Simulation summary

Task: estimate the GGA-PBEsol result for monoclinic Al3In2NP4 in Cm (+2% biaxial strain parallel to (010), zero out-of-plane strain).
Answer: average distance from each atom to its closest neighbor 2.289 angstrom, shortest N–neighbor distance in the first coordination shell 2.082 angstrom and maximum distance from N to its first-shell neighbors 2.242 angstrom

Q: What does GGA-PBE give for ScAsO4 in I-4 (on the lattice of AlAsO4)?
A: The average distance from each atom to its closest neighbor is 1.753 angstrom and the mean Sc-site bond distance (CN = 4) is 1.976 angstrom.

Task: estimate the r²SCAN result for trigonal HfO6Zr2 in P-3m1 (with the lattice vectors of Zr2TiO6).
Answer: average distance from each atom to its closest neighbor 2.147 angstrom and mean Hf-site bond distance (CN = 8) 2.158 angstrom

Q: What does GGA-PBE give for tetragonal O9Pb2SrZr3 in P4/mmm (with the lattice vectors of Ba2SrZr3O9)?
A: The average distance from each atom to its closest neighbor is 2.274 angstrom and the mean Pb-site bond distance (CN = 12) is 2.989 angstrom.